Relaxed structures from a DFT study of interstitial Zn at the 90° Shockley partial in Si (Fd-3m)

They can include metastable forms and reference structures, such as a clean host or a free molecule. Learned potentials proposed many of the starting structures, and made any amorphous part.

The defect in the dipole's cell (Si576Zn, charge +1, net moment 1 μB), relaxed in r2SCAN:
577
Lattice="18.8433 -18.9121 -0.0004 21.0148 18.9121 -0.0003 0 0 15.3992" pbc="T T T"
Si 23.085 -12.991 0.045
Si 18.676 -12.201 0.042
Si 25.257 -12.157 0.036
Si 11.932 -9.844 0.033
Si 18.638 -9.842 -0.001
Si 14.172 -9.045 0.001
Si 9.705 -5.786 0.047
Si 30.719 5.82 0.05
Si 26.254 9.061 0
Si 28.493 9.861 0.035
Si 15.172 12.167 0.037
Si 21.755 12.212 0.04
Si 17.345 12.998 0.044
Si 23.97 12.999 0.049
Si 21.012 -16.151 0.104
Si 16.575 -15.346 0.099
Si 16.462 -12.987 0.052
Si 7.475 -6.652 0.053
Si 9.695 -3.37 0.068
Si 31.785 -2.88 0.123
Si 5.069 -2.747 0.109
Si 35.385 2.752 0.124
Si 8.648 2.899 0.127
Si 30.74 3.403 0.098
Si 4.344 3.569 0.102
Si 32.958 6.669 0.055
Si 17.251 15.35 0.103
Si 23.873 15.359 0.094
Si 19.426 16.16 0.103
Si 37.956 -0.396 0.194
Si 2.485 0.404 0.196
Si 4.742 -0.391 0.262
Si 35.699 0.395 0.259
Si 31.329 -0.597 0.511
Si 9.09 0.62 0.532
Si 29.054 -0.618 1.417
Si 11.359 0.63 1.423
Si 15.737 -0.395 1.688
Si 24.632 0.408 1.718
Si 26.368 -5.925 1.844
Si 26.427 -3.587 1.806
Si 13.146 -3.472 1.823
Si 19.891 -3.542 1.827
Si 28.643 -2.9 1.789
Si 15.446 -2.74 1.817
Si 22.126 -2.738 1.818
Si 22.381 -0.387 1.762
Si 17.998 0.396 1.752
Si 18.279 2.745 1.814
Si 24.945 2.75 1.827
Si 11.775 2.911 1.782
Si 13.989 3.597 1.8
Si 20.514 3.553 1.827
Si 14.052 5.936 1.84
Si 15.295 -9.837 1.931
Si 21.947 -9.843 1.918
Si 28.52 -9.796 1.864
Si 17.527 -9.054 1.918
Si 24.143 -9.037 1.907
Si 30.74 -6.791 1.863
Si 17.556 -6.691 1.876
Si 24.161 -6.694 1.866
Si 13.084 -5.853 1.879
Si 19.788 -5.901 1.867
Si 27.24 3.498 1.872
Si 20.627 5.911 1.865
Si 27.334 5.876 1.883
Si 16.258 6.704 1.863
Si 22.859 6.704 1.876
Si 9.687 6.8 1.858
Si 16.281 9.047 1.906
Si 22.896 9.066 1.917
Si 11.905 9.806 1.865
Si 25.128 9.849 1.93
Si 18.477 9.854 1.917
Si 17.707 -16.143 2.032
Si 19.901 -15.347 2.022
Si 13.097 -13.015 1.986
Si 19.79 -12.992 1.973
Si 15.323 -12.207 1.97
Si 21.987 -12.197 1.964
Si 10.815 -9.023 1.96
Si 10.827 -6.618 1.96
Si 32.917 -5.979 1.964
Si 6.318 -5.885 1.983
Si 32.862 -3.646 2.038
Si 6.246 -3.512 2.021
Si 34.993 -2.762 2.036
Si 8.466 -2.647 2.029
Si 31.971 2.651 2.045
Si 5.441 2.77 2.038
Si 34.19 3.526 2.022
Si 7.569 3.663 2.04
Si 7.509 5.994 1.967
Si 29.594 6.634 1.968
Si 29.61 9.039 1.961
Si 18.444 12.207 1.963
Si 25.107 12.22 1.968
Si 20.641 13.003 1.971
Si 20.539 15.358 2.021
Si 22.735 16.152 2.026
Si 1.416 -0.4 2.114
Si 39.023 0.409 2.113
Si 34.623 -0.416 2.204
Si 5.808 0.423 2.211
Si 8.087 -0.31 2.392
Si 32.338 0.311 2.382
Si 12.371 -0.303 3.417
Si 28.034 0.312 3.413
Si 25.74 -0.398 3.595
Si 14.663 0.407 3.589
Si 29.652 -3.747 3.738
Si 16.546 -3.539 3.749
Si 23.196 -3.531 3.744
Si 18.806 -2.751 3.748
Si 25.418 -2.741 3.722
Si 12.023 -2.645 3.74
Si 19.066 -0.399 3.687
Si 21.316 0.411 3.692
Si 14.994 2.75 3.717
Si 17.216 3.541 3.742
Si 10.774 3.76 3.733
Si 18.639 -9.841 3.848
Si 25.226 -9.823 3.836
Si 20.853 -9.048 3.838
Si 27.422 -9.049 3.791
Si 14.196 -6.666 3.808
Si 20.881 -6.69 3.796
Si 27.424 -6.729 3.773
Si 29.643 -6.052 3.772
Si 16.45 -5.902 3.795
Si 23.096 -5.887 3.786
Si 28.399 2.649 3.753
Si 21.595 2.761 3.75
Si 23.855 3.554 3.759
Si 17.322 5.897 3.783
Si 23.965 5.915 3.797
Si 10.78 6.065 3.771
Si 12.999 6.74 3.77
Si 19.536 6.701 3.795
Si 26.219 6.682 3.814
Si 13.002 9.06 3.791
Si 19.57 9.059 3.836
Si 15.198 9.836 3.834
Si 21.785 9.853 3.847
Si 16.562 -15.348 3.945
Si 16.46 -12.988 3.901
Si 23.086 -12.99 3.895
Si 18.675 -12.201 3.891
Si 25.257 -12.157 3.886
Si 11.931 -9.847 3.884
Si 14.17 -9.047 3.851
Si 7.475 -6.653 3.902
Si 9.706 -5.786 3.897
Si 9.695 -3.37 3.917
Si 30.728 3.383 3.924
Si 30.721 5.798 3.9
Si 32.952 6.666 3.904
Si 26.254 9.062 3.851
Si 28.493 9.86 3.885
Si 15.17 12.171 3.883
Si 21.755 12.212 3.89
Si 17.344 13.001 3.893
Si 23.97 13 3.898
Si 23.874 15.359 3.943
Si 21.014 -16.151 3.955
Si 31.779 -2.887 3.975
Si 5.069 -2.746 3.959
Si 37.949 -0.394 4.042
Si 2.486 0.404 4.045
Si 35.365 2.756 3.961
Si 8.649 2.899 3.977
Si 4.345 3.57 3.952
Si 17.248 15.353 3.951
Si 19.423 16.161 3.952
Si 4.742 -0.391 4.111
Si 35.69 0.4 4.105
Si 31.33 -0.61 4.375
Si 9.09 0.621 4.382
Si 29.059 -0.619 5.265
Si 11.358 0.63 5.272
Si 15.735 -0.395 5.54
Si 24.667 0.405 5.544
Si 28.644 -2.899 5.635
Si 22.404 -0.386 5.603
Si 17.994 0.397 5.604
Si 11.775 2.912 5.632
Si 28.52 -9.796 5.713
Si 30.738 -6.786 5.708
Si 17.558 -6.691 5.725
Si 24.162 -6.693 5.715
Si 13.084 -5.853 5.729
Si 19.79 -5.9 5.716
Si 26.368 -5.924 5.692
Si 26.43 -3.586 5.653
Si 13.146 -3.472 5.673
Si 19.896 -3.541 5.675
Si 15.445 -2.741 5.668
Si 22.132 -2.735 5.665
Si 18.278 2.746 5.665
Si 24.966 2.75 5.67
Si 27.267 3.485 5.676
Si 13.989 3.598 5.65
Si 20.513 3.554 5.678
Si 14.052 5.936 5.691
Si 20.626 5.912 5.716
Si 27.338 5.865 5.73
Si 16.257 6.705 5.712
Si 22.858 6.705 5.726
Si 9.687 6.8 5.708
Si 11.903 9.81 5.713
Si 13.096 -13.015 5.833
Si 19.79 -12.992 5.822
Si 15.322 -12.207 5.819
Si 21.987 -12.197 5.813
Si 15.296 -9.837 5.78
Si 21.947 -9.843 5.767
Si 17.527 -9.053 5.768
Si 10.815 -9.024 5.809
Si 24.143 -9.036 5.756
Si 10.827 -6.619 5.81
Si 32.917 -5.983 5.814
Si 6.318 -5.884 5.832
Si 7.509 5.994 5.817
Si 29.596 6.631 5.812
Si 16.281 9.048 5.753
Si 29.611 9.036 5.81
Si 22.896 9.067 5.767
Si 18.477 9.855 5.766
Si 25.128 9.851 5.78
Si 18.443 12.208 5.811
Si 25.107 12.221 5.818
Si 20.641 13.003 5.82
Si 17.701 -16.142 5.876
Si 19.898 -15.348 5.87
Si 32.862 -3.651 5.885
Si 6.246 -3.512 5.87
Si 34.991 -2.76 5.885
Si 8.466 -2.647 5.878
Si 31.965 2.657 5.881
Si 5.443 2.77 5.887
Si 34.186 3.525 5.871
Si 7.57 3.663 5.89
Si 20.539 15.359 5.869
Si 22.735 16.153 5.876
Si 1.415 -0.399 5.962
Si 39.022 0.41 5.959
Si 34.625 -0.414 6.054
Si 5.809 0.423 6.06
Si 8.088 -0.309 6.241
Si 32.344 0.319 6.231
Si 12.369 -0.303 7.267
Si 28.04 0.312 7.26
Si 25.746 -0.398 7.441
Si 14.661 0.407 7.439
Si 19.073 -0.399 7.532
Si 21.328 0.41 7.532
Si 27.422 -9.048 7.64
Si 20.883 -6.689 7.645
Si 27.424 -6.729 7.621
Si 29.643 -6.052 7.621
Si 16.451 -5.901 7.645
Si 23.097 -5.886 7.635
Si 29.651 -3.747 7.585
Si 16.548 -3.538 7.598
Si 23.199 -3.53 7.593
Si 18.809 -2.75 7.596
Si 25.421 -2.74 7.569
Si 12.023 -2.645 7.589
Si 28.402 2.651 7.584
Si 14.993 2.75 7.567
Si 21.601 2.76 7.596
Si 17.214 3.542 7.592
Si 23.862 3.552 7.597
Si 10.774 3.759 7.583
Si 17.321 5.898 7.633
Si 23.967 5.914 7.645
Si 10.779 6.064 7.622
Si 12.997 6.742 7.621
Si 19.535 6.702 7.644
Si 13.001 9.063 7.641
Si 16.461 -12.988 7.748
Si 23.086 -12.99 7.744
Si 18.676 -12.2 7.74
Si 25.257 -12.156 7.735
Si 11.932 -9.846 7.733
Si 18.64 -9.84 7.698
Si 25.226 -9.823 7.685
Si 14.171 -9.046 7.7
Si 20.854 -9.047 7.687
Si 14.197 -6.666 7.658
Si 9.705 -5.785 7.746
Si 30.723 5.798 7.747
Si 26.221 6.681 7.655
Si 19.57 9.059 7.686
Si 26.254 9.061 7.699
Si 15.199 9.833 7.683
Si 21.784 9.853 7.697
Si 28.493 9.862 7.731
Si 15.172 12.165 7.731
Si 21.755 12.212 7.739
Si 17.344 13 7.742
Si 23.97 13 7.748
Si 21.014 -16.151 7.801
Si 16.564 -15.347 7.793
Si 7.475 -6.652 7.751
Si 9.695 -3.37 7.767
Si 31.78 -2.89 7.821
Si 5.069 -2.747 7.808
Si 35.368 2.757 7.805
Si 8.648 2.899 7.827
Si 30.731 3.382 7.768
Si 4.345 3.57 7.801
Si 32.953 6.667 7.751
Si 17.249 15.352 7.797
Si 23.874 15.359 7.793
Si 19.424 16.161 7.801
Si 37.955 -0.394 7.89
Si 2.486 0.404 7.892
Si 4.742 -0.391 7.96
Si 35.699 0.402 7.951
Si 31.339 -0.611 8.219
Si 9.089 0.621 8.232
Si 29.066 -0.62 9.108
Si 11.357 0.629 9.123
Si 15.737 -0.395 9.387
Si 17.998 0.397 9.449
Si 24.663 0.405 9.386
Si 26.369 -5.924 9.542
Si 26.431 -3.586 9.502
Si 13.146 -3.472 9.522
Si 19.896 -3.541 9.525
Si 28.646 -2.898 9.484
Si 15.446 -2.74 9.516
Si 22.133 -2.736 9.514
Si 22.401 -0.386 9.45
Si 18.279 2.745 9.512
Si 24.958 2.748 9.518
Si 11.775 2.911 9.482
Si 27.254 3.498 9.492
Si 13.988 3.598 9.5
Si 20.515 3.553 9.524
Si 14.052 5.936 9.54
Si 15.297 -9.836 9.629
Si 21.948 -9.842 9.617
Si 28.519 -9.796 9.563
Si 17.528 -9.053 9.617
Si 24.143 -9.036 9.606
Si 30.737 -6.784 9.559
Si 17.558 -6.69 9.574
Si 24.163 -6.692 9.565
Si 13.085 -5.852 9.578
Si 19.791 -5.9 9.565
Si 20.627 5.912 9.564
Si 27.337 5.875 9.577
Si 16.257 6.705 9.563
Si 22.86 6.703 9.574
Si 9.686 6.8 9.558
Si 16.281 9.048 9.604
Si 22.896 9.066 9.617
Si 11.902 9.811 9.565
Si 25.128 9.849 9.629
Si 18.477 9.854 9.615
Si 17.708 -16.142 9.722
Si 19.902 -15.347 9.718
Si 13.098 -13.014 9.68
Si 19.791 -12.992 9.67
Si 15.325 -12.207 9.668
Si 21.988 -12.196 9.662
Si 10.816 -9.022 9.658
Si 10.827 -6.617 9.659
Si 32.92 -5.99 9.662
Si 6.318 -5.885 9.682
Si 32.869 -3.661 9.724
Si 6.246 -3.512 9.72
Si 34.996 -2.764 9.733
Si 8.466 -2.647 9.729
Si 31.979 2.646 9.717
Si 5.441 2.77 9.737
Si 34.195 3.527 9.717
Si 7.569 3.663 9.739
Si 7.508 5.994 9.666
Si 29.595 6.638 9.652
Si 29.61 9.042 9.657
Si 18.444 12.207 9.66
Si 25.107 12.22 9.668
Si 20.641 13.003 9.67
Si 20.54 15.358 9.717
Si 22.736 16.152 9.725
Si 1.419 -0.399 9.811
Si 39.028 0.411 9.806
Si 34.639 -0.416 9.899
Si 5.807 0.423 9.91
Si 8.086 -0.31 10.091
Si 32.361 0.31 10.072
Si 12.371 -0.304 11.117
Si 28.021 0.303 11.089
Si 25.729 -0.4 11.289
Si 14.663 0.407 11.288
Si 29.658 -3.742 11.434
Si 16.548 -3.538 11.447
Si 23.197 -3.532 11.444
Si 18.808 -2.751 11.444
Si 25.42 -2.743 11.418
Si 12.023 -2.645 11.439
Si 19.07 -0.399 11.38
Si 21.323 0.409 11.379
Si 14.994 2.75 11.416
Si 28.376 2.661 11.421
Si 21.598 2.76 11.445
Si 17.216 3.541 11.441
Si 23.859 3.552 11.447
Si 10.773 3.759 11.433
Si 18.64 -9.84 11.547
Si 25.225 -9.823 11.536
Si 14.173 -9.044 11.549
Si 20.854 -9.047 11.537
Si 27.422 -9.048 11.491
Si 14.198 -6.664 11.507
Si 20.882 -6.69 11.495
Si 27.422 -6.727 11.472
Si 29.642 -6.051 11.476
Si 16.451 -5.9 11.494
Si 23.097 -5.887 11.485
Si 17.322 5.897 11.483
Si 23.965 5.913 11.495
Si 10.779 6.064 11.471
Si 12.998 6.741 11.47
Si 19.536 6.701 11.494
Si 26.22 6.678 11.508
Si 13.002 9.061 11.49
Si 19.57 9.059 11.535
Si 15.199 9.834 11.535
Si 21.785 9.852 11.546
Si 16.577 -15.345 11.64
Si 16.464 -12.986 11.597
Si 23.085 -12.99 11.594
Si 18.678 -12.199 11.59
Si 25.257 -12.157 11.585
Si 11.934 -9.84 11.583
Si 7.475 -6.652 11.601
Si 9.705 -5.786 11.596
Si 9.695 -3.37 11.617
Si 35.387 2.752 11.641
Si 30.762 3.42 11.594
Si 30.723 5.835 11.597
Si 32.962 6.674 11.599
Si 26.254 9.06 11.55
Si 28.493 9.861 11.582
Si 15.172 12.167 11.584
Si 21.755 12.212 11.589
Si 17.346 12.997 11.592
Si 23.97 12.999 11.598
Si 17.252 15.348 11.646
Si 23.873 15.359 11.643
Si 21.012 -16.151 11.653
Si 31.797 -2.914 11.669
Si 5.069 -2.747 11.658
Si 37.963 -0.394 11.738
Si 2.485 0.404 11.744
Si 8.647 2.899 11.677
Si 4.344 3.569 11.651
Si 19.427 16.16 11.651
Si 4.742 -0.391 11.811
Si 35.71 0.398 11.797
Si 31.368 -0.633 12.053
Si 9.09 0.62 12.082
Si 29.041 -0.645 12.943
Si 11.358 0.629 12.972
Si 15.738 -0.395 13.237
Si 24.65 0.401 13.238
Si 22.391 -0.388 13.299
Si 17.998 0.396 13.3
Si 11.775 2.911 13.332
Si 13.989 3.597 13.349
Si 28.52 -9.796 13.413
Si 30.74 -6.787 13.409
Si 17.558 -6.689 13.424
Si 24.161 -6.692 13.416
Si 13.085 -5.852 13.428
Si 19.79 -5.9 13.415
Si 26.369 -5.922 13.394
Si 26.425 -3.581 13.357
Si 13.146 -3.472 13.372
Si 19.893 -3.542 13.374
Si 28.656 -2.937 13.358
Si 15.446 -2.74 13.366
Si 22.128 -2.738 13.363
Si 18.28 2.745 13.363
Si 24.947 2.745 13.37
Si 27.243 3.49 13.374
Si 20.515 3.553 13.375
Si 14.052 5.935 13.39
Si 20.626 5.911 13.414
Si 27.336 5.872 13.43
Si 16.258 6.704 13.413
Si 22.859 6.703 13.424
Si 9.687 6.8 13.408
Si 11.904 9.808 13.413
Si 13.106 -12.995 13.532
Si 19.79 -12.992 13.521
Si 15.334 -12.2 13.518
Si 21.987 -12.197 13.513
Si 15.299 -9.831 13.479
Si 21.947 -9.843 13.467
Si 17.53 -9.051 13.468
Si 10.816 -9.022 13.509
Si 24.144 -9.036 13.456
Si 10.827 -6.617 13.509
Si 32.921 -5.987 13.516
Si 6.318 -5.885 13.532
Zn 29.784 1.65 13.458
Si 7.508 5.994 13.516
Si 29.593 6.639 13.513
Si 16.281 9.047 13.455
Si 29.609 9.044 13.509
Si 22.896 9.066 13.467
Si 25.128 9.849 13.479
Si 18.477 9.854 13.466
Si 18.444 12.207 13.512
Si 25.107 12.22 13.517
Si 20.641 13.003 13.52
Si 17.705 -16.143 13.577
Si 19.9 -15.348 13.57
Si 32.87 -3.655 13.591
Si 6.246 -3.512 13.57
Si 35.002 -2.771 13.583
Si 8.466 -2.647 13.578
Si 32.044 2.698 13.601
Si 5.441 2.77 13.587
Si 34.274 3.552 13.568
Si 7.569 3.662 13.589
Si 20.539 15.358 13.569
Si 22.735 16.152 13.576
Si 1.417 -0.4 13.663
Si 34.658 -0.423 13.745
Si 39.024 0.409 13.661
Si 5.808 0.423 13.76
Si 8.087 -0.31 13.941
Si 32.377 0.311 13.923
Si 12.371 -0.303 14.967
Si 27.932 0.276 15.008
Si 14.664 0.407 15.138
Si 19.071 -0.399 15.232
Si 25.657 -0.419 15.166
Si 21.324 0.41 15.233
Si 27.422 -9.049 15.34
Si 20.877 -6.695 15.346
Si 27.423 -6.728 15.323
Si 29.646 -6.062 15.325
Si 16.451 -5.901 15.344
Si 23.089 -5.895 15.336
Si 29.665 -3.757 15.306
Si 16.547 -3.538 15.298
Si 23.181 -3.543 15.294
Si 18.808 -2.751 15.296
Si 25.399 -2.76 15.277
Si 12.023 -2.645 15.289
Si 14.994 2.75 15.266
Si 28.34 2.657 15.326
Si 21.597 2.76 15.297
Si 17.216 3.541 15.291
Si 23.857 3.553 15.302
Si 10.773 3.759 15.282
Si 17.322 5.897 15.333
Si 23.964 5.915 15.345
Si 10.78 6.064 15.321
Si 12.998 6.74 15.319
Si 19.536 6.701 15.344
Si 13.002 9.061 15.34
Si 25.225 -9.823 15.386
Si 20.852 -9.051 15.387
Si 14.197 -6.665 15.358
Si 26.219 6.679 15.36
Si 19.57 9.059 15.386
Si 15.199 9.833 15.385
Si 21.785 9.852 15.397
